Calculated properties

## hexagonal ZrAuIn [P63/mmc, hexagonal]
HSE results
theoretical band gap: 0.00 eV

## beta-V2O5 [P21/m], +2.4% biaxial strain in the (001) plane, other dimensions held
rVV10 results
energy relative to the unstrained cell: 10.07 meV/atom
mean in-plane stress, positive in tension: 5.254 GPa